DFT results

tetragonal (P42/nmc) HfO2 with La on 6.25% of the cation sites and W on 3.12% of the cation sites, stress-free, one quasi-random Hf29La2WO64 cell by r²SCAN+rVV10 (remark: the tetragonal cell is distorted, and is tetragonal only on average) => average Born effective charge of La 4.27 e, average Born effective charge of Hf 5.27 e, average Born effective charge of W 6.32 e, average Born effective charge of O -2.62 e